Calculated properties

gaseous MgH(NH2) (name: amidohydridomagnesium) was studied in binary-encounter-Bethe (BEB) theory on Hartree-Fock orbitals with an ωB97M-V threshold (remark: this method missed its lab check), where its maximum total ionisation cross section by electron impact equals 6.28 Å².
gaseous SiO (name: silicon monoxide) was studied in binary-encounter-Bethe (BEB) theory on G0W0 levels//ωB97X-D3(BJ) (remark: this method missed its lab check), where its maximum total ionisation cross section by electron impact equals 4.75 Å².
gaseous TiCl3(OCH2CF3) (name: trichloro(2,2,2-trifluoroethoxo)titanium) was studied in binary-encounter-Bethe (BEB) theory on G0W0 levels//ωB97X-D3(BJ) (remark: not checked against measurements), where its maximum total ionisation cross section by electron impact equals 21.7 Å² and its position of the maximum in the electron ionisation cross-section equals 85 eV.
Within binary-encounter-Bethe (BEB) theory on G0W0 levels//ωB97X-D3(BJ), gaseous InMe2(NHtBu) (name: (tert-butylamido)dimethylindium) (remark: this method missed its lab check) is found to have a maximum total ionisation cross section by electron impact of 26.0 Å².
Within binary-encounter-Bethe (BEB) theory on G0W0 levels//ωB97X-D3(BJ), gaseous AsH (name: arsenic monohydride) (remark: this method missed its lab check) is found to have a maximum total ionisation cross section by electron impact of 4.83 Å².
Within binary-encounter-Bethe (BEB) theory on G0W0 levels//ωB97X-D3(BJ), gaseous PBr (name: phosphorus monobromide) (remark: this method missed its lab check) is found to have a maximum total ionisation cross section by electron impact of 8.19 Å².
Within binary-encounter-Bethe (BEB) theory on Hartree-Fock orbitals with an ωB97M-V threshold, gaseous ZnH (name: zinc monohydride) (remark: this method missed its lab check) is found to have a maximum total ionisation cross section by electron impact of 3.90 Å².
gaseous Si(NEtMe)(OMe)3 (name: (ethylmethylamino)trimethoxysilane) was studied in binary-encounter-Bethe (BEB) theory on Hartree-Fock orbitals with an ωB97M-V threshold (remark: this method missed its lab check), where its maximum total ionisation cross section by electron impact equals 25.0 Å².
gaseous COI2 (name: diiodooxocarbon) was studied in binary-encounter-Bethe (BEB) theory on Hartree-Fock orbitals with an ωB97M-V threshold (remark: this method missed its lab check), where its maximum total ionisation cross section by electron impact equals 12.3 Å².
gaseous SiCl(NH2)3 (name: triaminochlorosilane) was studied in binary-encounter-Bethe (BEB) theory on Hartree-Fock orbitals with an ωB97M-V threshold (remark: this method missed its lab check), where its maximum total ionisation cross section by electron impact equals 13.3 Å².
gaseous SeH(NHMe) (name: hydrido(methylamido)selenium) was studied in binary-encounter-Bethe (BEB) theory on Hartree-Fock orbitals with an ωB97M-V threshold (remark: this method missed its lab check), where its maximum total ionisation cross section by electron impact equals 9.58 Å².
gaseous CoCp(CO)(py) (name: carbonyl(cyclopentadienyl)(pyridine)cobalt) was studied in binary-encounter-Bethe (BEB) theory on G0W0 levels//ωB97X-D3(BJ) (remark: not checked against measurements; a ground state's spin is unsure), where its maximum total ionisation cross section by electron impact equals 33.3 Å² and its position of the maximum in the electron ionisation cross-section equals 80 eV.
gaseous Se(OiPr)2 (name: diisopropoxoselenium) was studied in binary-encounter-Bethe (BEB) theory on Hartree-Fock orbitals with an ωB97M-V threshold (remark: this method missed its lab check), where its maximum total ionisation cross section by electron impact equals 22.1 Å².
Within binary-encounter-Bethe (BEB) theory on Hartree-Fock orbitals with an ωB97M-V threshold, gaseous VCl3(OtBu) (name: (tert-butoxo)trichlorovanadium) (remark: not checked against measurements; its ionization threshold is unsure) is found to have a maximum total ionisation cross section by electron impact of 22.7 Å² and a position of the maximum in the electron ionisation cross-section of 78 eV.
Within binary-encounter-Bethe (BEB) theory on Hartree-Fock orbitals with an ωB97M-V threshold, gaseous GeEt4 (name: tetraethylgermane) (remark: this method missed its lab check) is found to have a maximum total ionisation cross section by electron impact of 26.3 Å².
gaseous MoMe2 (name: dimethylmolybdenum) was studied in binary-encounter-Bethe (BEB) theory on G0W0 levels//ωB97X-D3(BJ) (remark: not checked against measurements), where its maximum total ionisation cross section by electron impact equals 14.1 Å² and its position of the maximum in the electron ionisation cross-section equals 65 eV.
gaseous SnH(NH2)2 (name: diamidohydridotin) was studied in binary-encounter-Bethe (BEB) theory on Hartree-Fock orbitals with an ωB97M-V threshold (remark: this method missed its lab check), where its maximum total ionisation cross section by electron impact equals 9.56 Å².
gaseous Ga(OMe) (name: methoxogallium) was studied in binary-encounter-Bethe (BEB) theory on G0W0 levels//ωB97X-D3(BJ) (remark: this method missed its lab check), where its maximum total ionisation cross section by electron impact equals 8.32 Å².
gaseous Mg(OEt)2 (name: diethoxomagnesium) was studied in binary-encounter-Bethe (BEB) theory on Hartree-Fock orbitals with an ωB97M-V threshold (remark: this method missed its lab check), where its maximum total ionisation cross section by electron impact equals 16.9 Å².
gaseous Rh(iPr-amd)(CO)2 (name: dicarbonyl(N,N'-diisopropylacetamidinato)rhodium) was studied in binary-encounter-Bethe (BEB) theory on G0W0 levels//ωB97X-D3(BJ) (remark: not checked against measurements), where its maximum total ionisation cross section by electron impact equals 40.0 Å² and its position of the maximum in the electron ionisation cross-section equals 77 eV.
gaseous GaCl3(thf) (name: trichloro(tetrahydrofuran)gallium) was studied in binary-encounter-Bethe (BEB) theory on Hartree-Fock orbitals with an ωB97M-V threshold (remark: this method missed its lab check), where its maximum total ionisation cross section by electron impact equals 22.0 Å².
Within binary-encounter-Bethe (BEB) theory on G0W0 levels//ωB97X-D3(BJ), gaseous Se2 (name: diselenium) (remark: this method missed its lab check) is found to have a maximum total ionisation cross section by electron impact of 8.97 Å².
gaseous ZrCl3(Me-amd) (name: trichloro(N,N'-dimethylacetamidinato)zirconium) was studied in binary-encounter-Bethe (BEB) theory on G0W0 levels//ωB97X-D3(BJ) (remark: not checked against measurements), where its maximum total ionisation cross section by electron impact equals 29.9 Å² and its position of the maximum in the electron ionisation cross-section equals 72 eV.
gaseous Ti(OH) (name: hydroxotitanium) was studied in binary-encounter-Bethe (BEB) theory on G0W0 levels//ωB97X-D3(BJ) (remark: not checked against measurements; a ground state's spin is unsure), where its maximum total ionisation cross section by electron impact equals 7.40 Å² and its position of the maximum in the electron ionisation cross-section equals 70 eV.
gaseous MoMe(CO)3 (name: tricarbonyl(methyl)molybdenum) was studied in binary-encounter-Bethe (BEB) theory on G0W0 levels//ωB97X-D3(BJ) (remark: not checked against measurements), where its maximum total ionisation cross section by electron impact equals 18.5 Å² and its position of the maximum in the electron ionisation cross-section equals 80 eV.
gaseous SiHClI (name: chloroiodosilyl radical) was studied in binary-encounter-Bethe (BEB) theory on G0W0 levels//ωB97X-D3(BJ) (remark: this method missed its lab check), where its maximum total ionisation cross section by electron impact equals 12.7 Å².
gaseous Ga(NCO)2 (name: bis(isocyanato)gallium) was studied in binary-encounter-Bethe (BEB) theory on Hartree-Fock orbitals with an ωB97M-V threshold (remark: this method missed its lab check), where its maximum total ionisation cross section by electron impact equals 10.4 Å².
Within binary-encounter-Bethe (BEB) theory on G0W0 levels//ωB97X-D3(BJ), gaseous BCl2I (name: dichloroiodoborane) (remark: this method missed its lab check) is found to have a maximum total ionisation cross section by electron impact of 13.6 Å².
gaseous NbOCl3 (name: trichlorooxoniobium) was studied in binary-encounter-Bethe (BEB) theory on G0W0 levels//ωB97X-D3(BJ) (remark: not checked against measurements), where its maximum total ionisation cross section by electron impact equals 15.2 Å² and its position of the maximum in the electron ionisation cross-section equals 76 eV.
Within binary-encounter-Bethe (BEB) theory on G0W0 levels//ωB97X-D3(BJ), gaseous W(CO)2(NH3) (name: amminedicarbonyltungsten) (remark: not checked against measurements) is found to have a maximum total ionisation cross section by electron impact of 18.2 Å² and a position of the maximum in the electron ionisation cross-section of 70 eV.
Within binary-encounter-Bethe (BEB) theory on G0W0 levels//ωB97X-D3(BJ), gaseous SiCl3(OH) (name: trichloro(hydroxy)silane) (remark: this method missed its lab check) is found to have a maximum total ionisation cross section by electron impact of 14.1 Å².